Calculations on ZnMe2 adsorbed on bare Mo(110) (coverage 0.89 per nm², intact) with vdW-DF2 (remark: at best metastable, as a reacted form is lower in r2SCAN+rVV10) yield a d_min(Zn_ads-Mo_surf) of 2.73 Å.
With rev-vdW-DF2, we obtain for ZnEt2 adsorbed on bare β-Mo2N(001) (coverage 0.69 per nm², intact) (remark: the surface is metastable, as it has a lower form; at best metastable, as a reacted form is lower in r2SCAN+rVV10) a d_min(Zn_ads-Mo_surf) of 2.64 Å.